Simulation summary

crystal & space group & case & method & remark & result \\
\hline
Ba$_{2}$Sb$_{3}$ & P2$_{1}$/c, No. 14 & (10-1) facet, top layer Sb, then 4 Sb & r²SCAN+rVV10 & - & γ$_{surf}$ 0.53 J/m² \\
TbCuS$_{2}$ & P2$_{1}$/c, No. 14 & (010) facet, top layer Tb, then S & r²SCAN & - & γ$_{surf}$ 0.96 J/m² \\
CdGa$_{4}$P$_{4}$S & R3m, No. 160 & substitutional In on the Cd site, at the defect's most favorable μ limit & r²SCAN with HSE06 band edges & further charges may be stable & midgap formation energy 0.26 eV \\
MgCdSi$_{2}$P$_{4}$ & I-4, No. 82 & (101) facet, top layer half a plane of P, then Mg, from the bulk band edges & r²SCAN & - & conduction band minimum below the vacuum level 3.40 eV \\
La$_{6}$SiSe$_{3}$S$_{2}$ & C2/m, No. 12 & (001) facet, top layer half a plane of Se, then La, S, La, Se and La & r²SCAN+rVV10 & - & azimuthally averaged tensile surface stress 0.3 N/m \\
Cu2HgO4 & I41/a & interstitial H, in equilibrium with the phases into which the crystal would decompose & r²SCAN with HSE06 band edges & further charges may be stable & E$_{f}$(q = +1, E$_{F}$ = E$_{VBM}$) -0.26 eV \\
Nb$_{2}$Se & C2/m, No. 12 & Nb_Se–Se_Nb double antisite, charge: 0 & r²SCAN & - & total energy change on exchanging the positions of two nearby atoms 3.24 eV \\
MgCd$_{2}$S$_{3}$ & Imm2, No. 44 & substitutional F on the S site, 2b site (0, 0.5, 0.27), under growth conditions most favorable to the defect & r²SCAN with HSE06 band edges & further charges may be stable & midgap formation energy 0.92 eV \\
Ca$_{4}$IrGa$_{3}$ & Pmm2, No. 25 & (001) facet, top layer Ca, then Ga and Ir and, on the other side, top layer Ca, then Ga and Ga & r²SCAN & - & averaged surface energy E$_{surf}$ 0.49 J/m²; mean direction-averaged surface stress (tensile positive) 0.3 N/m \\
Ba$_{2}$ZrTiO$_{6}$ & Fm-3m, No. 225 & substitutional Al on the Ti site & r²SCAN with HSE06 band edges & - & zero-phonon energy for electron capture at a centre of charge 0 3.28 eV; Franck-Condon shift d$_{FC}$ for capture of an electron by a center of charge 0 0.98 eV; avg. phonon energy (e⁻ capture at q = 0) 56 meV; lower limit on the Huang–Rhys factor for electron capture by a center of charge 0 17.3; classical electron capture barrier for charge state 0 1.35 eV; vertical emission energy for radiative electron capture by the 0 state 2.30 eV \\
CaZnSi$_{2}$O$_{6}$ clinopyroxene & - & substitutional Li on the Ca site & r²SCAN with HSE06 band edges & further charges may be stable & unpaired-spin count for q = 0 1; unpaired-spin count for q = -1 0.00 \\
AgAl3As2Se2 & P-4m2 & neutral As vacancy, As-rich & r²SCAN & - & ΔE$_{f}$ 4.49 eV \\
CaSc$_{2}$O$_{4}$ & Fd-3m, No. 227 & Sc vacancy & HSE06 & - & triple acceptor level (2-/3-) above E$_{v}$ 1.57 eV; triple acceptor level (2-/3-) below E$_{c}$ 4.00 eV \\
ZnNiPdF$_{6}$ & P-31c, No. 163 & (10-12) facet, top layer 2 F, then 2 F and ZnNi & r²SCAN+U & - & outward relaxation of surface F atoms relative to the slab center -0.04 Å \\
Rb2ZnH4 & Pnma & interstitial Li, in equilibrium with the phases into which the crystal would decompose & r²SCAN with HSE06 band edges & - & E$_{f}$(q = +1, E$_{F}$ = E$_{VBM}$) -2.13 eV; E$_{f}$(q = 0, E$_{F}$ = E$_{VBM}$) 2.04 eV; E$_{f}$(q = -1, E$_{F}$ = E$_{VBM}$) 7.43 eV \\
Ni$_{5}$Pt$_{3}$ & Cmmm, No. 65 & (221) facet, top layer Ni$_{5}$Pt$_{3}$, then Ni$_{5}$Pt$_{3}$ & r²SCAN & - & site-projected magnetic moment of the outermost Pt atoms 0.34 Bohr magnetons; site-projected magnetic moment of the outermost Ni atoms 1.02 Bohr magnetons \\
MgGeTeO$_{6}$ & P-31c, No. 163 & substitutional Tb on the Mg site, in equilibrium with the host's decomposition products & r²SCAN with HSE06 band edges & further charges may be stable & E$_{f}$(q = +1, E$_{F}$ = E$_{VBM}$) -2.21 eV; E$_{f}$(q = -1, E$_{F}$ = E$_{VBM}$) 7.16 eV \\
Ta$_{2}$CS$_{2}$ & P-3m1, No. 164 & - & r²SCAN+rVV10 & - & energy per unit area required to peel a layer from the bulk 24.9 meV/Å²; exfoliation energy E$_{exf}$ 46 meV/atom; Fermi-level DOS of the isolated layer 0.26 per eV per atom; single-layer work function Φ 5.57 eV; layer thickness d (between outermost atomic centres) 5.58 Å \\
4H-SiC & P63mc & Mg on Si's site next to Ti on Si's site & HSE06 & - & binding energy (Mg$_{\mathrm{Si}}^{+}$ + Ti$_{\mathrm{Si}}^{0}$ ⇌ (Mg$_{\mathrm{Si}}$–Ti$_{\mathrm{Si}}$)$^{+}$, positive if bound) -0.05 eV; binding energy (Mg$_{\mathrm{Si}}^{0}$ + Ti$_{\mathrm{Si}}^{0}$ ⇌ (Mg$_{\mathrm{Si}}$–Ti$_{\mathrm{Si}}$)$^{0}$, positive if bound) 0.10 eV; binding energy (Mg$_{\mathrm{Si}}^{-}$ + Ti$_{\mathrm{Si}}^{0}$ ⇌ (Mg$_{\mathrm{Si}}$–Ti$_{\mathrm{Si}}$)$^{-}$, positive if bound) 0.16 eV; binding energy (Mg$_{\mathrm{Si}}^{2-}$ + Ti$_{\mathrm{Si}}^{0}$ ⇌ (Mg$_{\mathrm{Si}}$–Ti$_{\mathrm{Si}}$)$^{2-}$, positive if bound) 0.21 eV \\
Ba$_{4}$Cu$_{2}$O$_{7}$ & P2$_{1}$/c, No. 14 & (10-1) facet, top layer Ba, then O, O and CuO & r²SCAN & - & outward relaxation of surface Ba atoms relative to the slab center -0.03 Å \\
Cu$_{2}$CdSnSe$_{2}$S$_{2}$ & C2, No. 5 & substitutional N on the Se site & DD-RSH-CAM & - & acceptor level (0/-) above E$_{v}$ 1.02 eV; acceptor level (0/-) below E$_{c}$ 0.18 eV \\
C$_{3}$H$_{3}$InO$_{6}$ & P6$_{3}$, No. 173 & substitutional N on the O site, 6c site (0.02, 0.58, 0.76), in equilibrium with the host's decomposition products & r²SCAN+rVV10 with HSE06 band edges & - & midgap formation energy 2.38 eV \\
InGaZnO$_{4}$ & P2/m, No. 10 & substitutional N on the O site adjacent to Zn on the Ga site, ordered alloy structure & PBE0 & - & binding energy (N$_{\mathrm{O}}^{0}$ + Zn$_{\mathrm{Ga}}^{-}$ ⇌ (N$_{\mathrm{O}}$–Zn$_{\mathrm{Ga}}$)$^{-}$, positive if bound) -0.15 eV; binding energy (N$_{\mathrm{O}}^{-}$ + Zn$_{\mathrm{Ga}}^{-}$ ⇌ (N$_{\mathrm{O}}$–Zn$_{\mathrm{Ga}}$)$^{2-}$, positive if bound) -0.65 eV \\
EuCdPb & P6$_{3}$mc, No. 186 & dilute limit of Al doping & r²SCAN & it replaces Pb & solution enthalpy at the solid solubility limit -0.01 eV; volume change of the host lattice -11.2 Å³ per solute atom \\